Computed values

crystal, system, method, remark, avg. bond length (stretching bonds) [Å]
(101)-oriented alpha-cristobalite SiO2 with 4.9 Q3 Si-OH surface sites per nm², "band of the Si-O stretch of O bonded to Mo and Si (mixed with the Mo-O stretch of O bonded to Mo and Si; one mode per cell) at the reacting site after the step O-MoCl4* + H2O → O-MoCl3(OH)* + HCl (earlier: MoCl5 binds at O-H and loses Cl as HCl), slab model with a cell area of 1.6 nm²", rev-vdW-DF2, the product may have lower forms, 1.678